DFT results

| Crystal | Symmetry | Method | Result |
|---|---|---|---|
| LiPdH | P4/mmm | r2SCAN meta-GGA | spread of the superconducting gap over the Fermi surface in r2SCAN, with any correction for spin-orbit coupling 253 %; London penetration depth without defects in r2SCAN, with any correction for spin-orbit coupling 40 nm; coherence length without defects in r2SCAN, with any correction for spin-orbit coupling 1886 nm; product of λ and the phonons' mean square energy in r2SCAN, with any correction for spin-orbit coupling 1262 meV²; logarithmic mean energy of the phonons that couple in r2SCAN, with any correction for spin-orbit coupling 37.4 meV |
| Ti8CN7 | No. 225 | r2SCAN meta-GGA | spread of the superconducting gap over the Fermi surface in r2SCAN, with any correction for spin-orbit coupling 39 %; London penetration depth without defects in r2SCAN, with any correction for spin-orbit coupling 42 nm; coherence length without defects in r2SCAN, with any correction for spin-orbit coupling 66 nm; product of λ and the phonons' mean square energy in r2SCAN, with any correction for spin-orbit coupling 1225 meV²; logarithmic mean energy of the phonons that couple in r2SCAN, with any correction for spin-orbit coupling 35.8 meV |
| NbAl5 | No. 182 | r2SCAN meta-GGA | spread of the superconducting gap over the Fermi surface in r2SCAN, with any correction for spin-orbit coupling 31 %; London penetration depth without defects in r2SCAN, with any correction for spin-orbit coupling 80 nm; coherence length without defects in r2SCAN, with any correction for spin-orbit coupling 14 nm; product of λ and the phonons' mean square energy in r2SCAN, with any correction for spin-orbit coupling 678 meV²; logarithmic mean energy of the phonons that couple in r2SCAN, with any correction for spin-orbit coupling 21.3 meV; depairing current density without defects 117 MA/cm² |
| LiSc2O3 | No. 65 | r2SCAN meta-GGA | spread of the superconducting gap over the Fermi surface in r2SCAN, with any correction for spin-orbit coupling 183 %; London penetration depth without defects in r2SCAN, with any correction for spin-orbit coupling 52 nm; coherence length without defects in r2SCAN, with any correction for spin-orbit coupling 302 nm; product of λ and the phonons' mean square energy in r2SCAN, with any correction for spin-orbit coupling 794 meV²; logarithmic mean energy of the phonons that couple in r2SCAN, with any correction for spin-orbit coupling 37.3 meV |
| ScZr6N8 | No. 225 | r2SCAN meta-GGA | spread of the superconducting gap over the Fermi surface in r2SCAN, with any correction for spin-orbit coupling 19 %; London penetration depth without defects in r2SCAN, with any correction for spin-orbit coupling 44 nm; coherence length without defects in r2SCAN, with any correction for spin-orbit coupling 478 nm; product of λ and the phonons' mean square energy in r2SCAN, with any correction for spin-orbit coupling 975 meV²; logarithmic mean energy of the phonons that couple in r2SCAN, with any correction for spin-orbit coupling 36.7 meV; thermodynamic critical field at 0 K 12 mT |